Compound & Space group & System & Functional & Remark & Result \\
\hline
wurtzite AlN & - & O_N, charge 0, spin 1/2, about Cs symmetry, nucleus: N with 4 Al at 1.87 to 1.89 Å, 1.89 Å from the atom with the most spin, mean of 4 alike & PBEsol on HSE06 geometries & this charge is never the stable one & isotropic ¹⁴N hyperfine coupling a 31.4 MHz; axial ¹⁴N hyperfine coupling b (A∥ = a + 2b) 1.42 MHz; quadrupole coupling eQVzz/h of ¹⁴N -0.24 MHz; net spin on the atom (in its Voronoi cell) 0.045 electrons \\
β-Si3N4 & - & (Vac_N + Vac_Si) complex, charge +1, spin 1, on the N site with 3 Si at a mean 1.73 Å, about C1 symmetry, nucleus: N with 3 Si at 1.73 to 1.75 Å, 2.61 Å from the atom with the most spin & r2SCAN on HSE06 geometries & in a test radical the isotropic part was over 25% off the all-electron value & isotropic ¹⁴N hyperfine coupling a 6.17 MHz; axial ¹⁴N hyperfine coupling b (A∥ = a + 2b) 2.82 MHz \\
wurtzite GaN & P63mc & Ga on N's site, charge +2, spin 1, about C3v symmetry, nucleus: N with 4 Ga at 1.91 to 1.96 Å, 3.28 Å from the atom with the most spin, mean of 6 alike & r2SCAN on HSE06 geometries & in a test radical the isotropic part was over 25% off the all-electron value & isotropic ¹⁴N hyperfine coupling a 8.51 MHz; axial ¹⁴N hyperfine coupling b (A∥ = a + 2b) 2.10 MHz \\
sinoite (Si2N2O) & - & (Vac_Si + H_i) complex, charge -2, spin 1/2, about C1 symmetry, nucleus: N with 3 Si at 1.72 to 1.75 Å, 2.65 Å from the atom with the most spin & PBEsol on HSE06 geometries & - & isotropic ¹⁴N hyperfine coupling a 7.14 MHz; axial ¹⁴N hyperfine coupling b (A∥ = a + 2b) 5.14 MHz; quadrupole coupling eQVzz/h of ¹⁴N -1.64 MHz; net spin on the atom (in its Voronoi cell) 0.097 electrons \\